{"compound": "Al₄PtNiCo₆Ir₄", "space_group": "Fmmm", "method": "r2SCAN meta-GGA", "near-Fermi-level density of states (DOS, window half-width ≈ 0.4 eV) [states/eV per atom]": 0.571, "spin polarization near the Fermi level [%]": -44.01, "maximum site-projected spin moment [μB]": 1.922}
{"compound": "InAuPt₂La₃Mg₂", "space_group": "Amm2", "system": "neutral native La interstitial, relative to the pure elements, supercell of 36 atoms", "method": "HSE06 hybrid DFT", "remark": "doubtful: it includes the strain energy of another functional's geometry", "defect formation enthalpy ΔH_f [eV]": 3.06}
{"compound": "Cd₂Mg₂S₃Se", "space_group": "P3m1", "system": "I atom occupying a S lattice site (site 2 of 3), substituted fraction x = 1/12", "method": "DFT-LDA", "substitutional energy [eV]": 1.96}
{"compound": "Ru-Ni-Al compound RuNi₄Al₅", "space_group": "P4/mmm", "method": "r2SCAN meta-GGA", "unit-cell parameter a [Å]": 2.918, "lattice constant c [Å]": 14.21}
{"compound": "Co-Ag-Al compound CoAg₂Al₂", "space_group": "I4mm", "system": "In atom occupying an Al lattice site (12-fold site), substituted fraction x = 1/10", "method": "PBEsol+DMFT", "largest persistent d-electron local moment in the paramagnet [μB]": 0.476, "max. instantaneous d moment [μB]": 1.422}
{"compound": "In₆P₂As₃Sb", "space_group": "P3m1", "system": "neutral Sb-on-In antisite (site 3 of 6), supercell size: 36 atoms", "method": "HSE06 hybrid DFT", "near-Fermi-level density of states (DOS, window half-width ≈ 0.4 eV) [states/eV per atom]": 0.360}
{"compound": "magnesium zinc oxide Mg₆ZnO₇", "space_group": "I4/mmm", "method": "MACE-MPA-0 (machine-learned potential)", "compression modulus [GPa]": 152}
{"compound": "La-Ga-Sn compound La₂Ga₂Sn", "space_group": "P4/mbm", "system": "Al atom occupying a Ga lattice site, substituted fraction x = 1/12", "method": "r2SCAN meta-GGA", "unit-cell parameter a [Å]": 7.498, "lattice constant c [Å]": 4.710, "average distance from the dopant site to its nearest neighbor [Å]": 2.577, "per-atom volume change ΔV/V_0 [%]": 0.234}
{"compound": "B3 LiCl", "system": "(110)-oriented surface, 3.8 Å thick", "method": "SCAN+rVV10", "ionization energy [eV]": 8.15}
{"compound": "SnSi₅C₃Ge₃", "space_group": "Pmm2", "system": "As atom occupying a C lattice site (site 1 of 3), substituted fraction x = 1/12", "method": "HSE06 hybrid DFT", "near-Fermi-level density of states (DOS, window half-width ≈ 0.4 eV) [states/eV per atom]": 0.071}
{"compound": "cesium potassium cadmium fluoride Cs₂KCdF₆", "space_group": "C2/m", "system": "neutral O interstitial, relative to the pure elements, supercell of 30 atoms", "method": "SevenNet-l3i5 (machine-learned potential)", "defect formation enthalpy ΔH_f [eV]": 1.42}
{"compound": "SnInCuTe₃Se", "space_group": "P1", "method": "r2SCAN meta-GGA", "calculated bandgap energy [eV]": 0.54}
{"compound": "hafnium tin sulfide HfSnS₄", "space_group": "C2/c", "system": "2D sheet, 1L", "method": "WC", "orientationally averaged effective hole mass (harmonic average) [m_e]": 0.383}
{"compound": "iron cobalt silicide Fe₈Co₂Si", "space_group": "C2/m", "system": "(100)-oriented surface, 13.7 Å thick", "method": "DFT-LDA", "remark": "doubtful: it includes the strain energy of another functional's geometry", "surface energy γ [J m-2]": 3.50}
{"compound": "Rh-Ni compound RhNi₃", "space_group": "I4/mmm", "system": "(100)-oriented surface, 3.5 Å thick", "method": "HSE06 hybrid DFT", "work function Φ [eV]": 4.53}
{"compound": "NbGaF6", "space_group": "R-3", "system": "neutral F vacancy, 32-atom cell, from the pure elements", "method": "SevenNet-l3i5 (machine-learned potential)", "remark": "doubtful", "defect formation enthalpy ΔH_f [eV]": 4.32}
{"compound": "Cu-Al compound Cu₅Al", "space_group": "P6̄2m", "system": "(101̄0)-oriented surface, 7.6 Å thick", "method": "r2SCAN+D4", "near-Fermi-level density of states (DOS, window half-width ≈ 0.2 eV) [states/eV per atom]": 0.319}
{"compound": "La2NiPtO6", "space_group": "C2/m", "system": "neutral H interstitial, 30-atom cell", "method": "HSE06 hybrid DFT", "remark": "not the ground state", "calculated largest E_g near the Fermi energy [eV]": 2.068, "calculated energy of the lowest unoccupied state relative to the highest occupied state [eV]": 2.068, "net spin magnetic moment per cell [μB]": 5, "maximum site-projected spin moment [μB]": 1.709}
{"compound": "Ag-Ga-Sn compound Ag₉Ga₂Sn", "space_group": "P4/mmm", "method": "r2SCAN meta-GGA", "unit-cell parameter a [Å]": 4.177, "lattice constant c [Å]": 12.10}
{"compound": "tantalum molybdenum arsenide TaMoAs₄", "space_group": "Cm", "system": "Zr atom occupying a Ta lattice site, substituted fraction x = 1/6", "method": "r2SCAN meta-GGA", "near-Fermi-level density of states (DOS, window half-width ≈ 0.4 eV) [states/eV per atom]": 0.393}
{"compound": "magnesium silicide Mg₂Si", "space_group": "P4/nmm", "system": "neutral Mg-on-Si antisite, supercell size: 24 atoms", "method": "DFT (PBEsol)", "remark": "doubtful", "near-Fermi-level density of states (DOS, window half-width ≈ 0.4 eV) [states/eV per atom]": 0.338}
{"compound": "Fe-Pd-Ni compound Fe₂PdNi", "space_group": "I4/mmm", "system": "Mn atom occupying a Fe lattice site, substituted fraction x = 1/16", "method": "DFT (PBEsol)", "near-Fermi-level density of states (DOS, window half-width ≈ 0.4 eV) [states/eV per atom]": 0.783, "spin polarization near the Fermi level [%]": -37.32, "net spin magnetic moment per cell [μB]": 52.21, "maximum site-projected spin moment [μB]": 3.274}
{"compound": "La₆Ge₃I₅", "space_group": "P1̄", "method": "r2SCAN meta-GGA", "unit-cell parameter a [Å]": 4.465, "unit-cell parameter b [Å]": 10.03, "lattice constant c [Å]": 12.16}
{"compound": "PdAsS", "space_group": "P2₁3", "method": "WC", "near-Fermi-level density of states (DOS, window half-width ≈ 0.4 eV) [states/eV per atom]": 0.436}